Calculated properties

* aluminum substituting for gallium together with added fluorine near the amorphous HfO2/amorphous InGaZnO4 interface, 1.0 Å into the a-InGaZnO4 from interface 1: DFT-r2SCAN (remark: one site in one model; the passivant doesn't stay bonded at the defect; includes a wider rearrangement of the stack; not checked against measurements) binding energy (positive if bound) relative to interstitial F 5.0 Å into the amorphous InGaZnO4 (Fermi level at the VBM of amorphous InGaZnO4) 1.91 eV, binding energy (positive if bound) relative to interstitial F 5.0 Å into the amorphous InGaZnO4 (Fermi level at mid-gap of amorphous InGaZnO4) 0.40 eV